First-principles data

| compound | space group | system | theory | calculated band gap [eV] | measured |
|---|---|---|---|---|---|
| orthorhombic HfV2P(100) surface | Cmcm | film thickness 8.3 Å | BEEF-vdW | 0.0 | - |
| LaIrZn | Pnma | (100) surface, 10.6 Å film | HSE03 | 0.0 | - |
| monoclinic K4Pd2TeSe3 | Cm | - | HSE | 1.9 | - |
| orthorhombic GeO2 (germanium oxide) | Pna21 | - | HSE | 5.7 | GeO2 (rutile, P42/mnm): band gap 4.68 eV |
| YZrB4 | P6/mmm | - | HSE | 0.0 | - |
| tetragonal ordered Hg0.5Zn0.5Te(110) surface | I-42d | film thickness 8.9 Å | r²SCAN+rVV10 | 1.5 | - |
| hexagonal Mg3Y3IrPt2(10-10) surface | P-62m | film thickness 18.9 Å | HSE | 0.0 | - |
| InGa3Al4Sb7As | P1 | - | HSE | 0.8 | - |
| orthorhombic BaMgAl2Si | Imm2 | - | rev-vdW-DF2 | 0.0 | - |
| tetragonal ordered Mg0.8Zn0.2Ag(110) surface | P4/mmm | film thickness 6.9 Å | HSE | 0.0 | - |
| cubic LiNbOsSn(110) surface | F-43m | film thickness 6.7 Å | vdW-DF3-opt1 | 0.0 | - |
| tetragonal Sr2SbBr(101) surface | I41/amd | film thickness 5.8 Å | GW (G0W0@r²SCAN) | 2.8 | - |
| tetragonal Mg2La2Sb2N(001) surface | I4/mmm | film thickness 8.0 Å | DFT-LDA | 0.0 | - |
| Hf3Sc3Ru4Ga2 | I4/mmm | - | HSE | 0.0 | - |
| rhombohedral WTi2VC4 | R3m | - | HSE12s | 0.0 | - |
| triclinic BaSiTe3(010) surface | P-1 | film thickness 7.7 Å | HSE | 2.0 | - |
| tetragonal Nb5IrRh4(101) surface | P4/mmm | film thickness 8.4 Å | HSE | 0.0 | - |
| rhombohedral NaLi2Au3C6 | R32 | - | HSE | 2.2 | - |
| Ir2NiO6 | P42/mnm | - | DFT-LDA | 0.0 | - |
| Sc5GeSe5 | C2/m | - | HSE03 | 0.0 | - |
| monoclinic WTa4Nb2 | Cm | - | r²SCAN | 0.0 | - |
| tetragonal Ba4CaAg(110) surface | P4/mmm | film thickness 11.6 Å | WC | 0.0 | - |
| CaScTiPt2 | I-4m2 | - | rev-vdW-DF2 | 0.0 | - |
| trigonal RhGe4(10-10) surface | P3121 | film thickness 8.9 Å | GGA-PBEsol | 0.0 | bulk RhGe4 (hexagonal, P3121): band gap 0 eV (a metal, no gap) |